- Ba2 Mg1 Zn2 [C2/c, monoclinic]: r2SCAN orbital-resolved DOS at EF for Ba 5d (eV⁻¹ per Ba atom) 1.41, orbital-resolved DOS at EF for Zn 3d (eV⁻¹ per Zn atom) 0.006
- Al10 Fe2 Mg1 [Cmcm, orthorhombic]: r2SCAN d(log moment)/d(log volume) 6.46, hydrostatic bulk modulus 94.4 GPa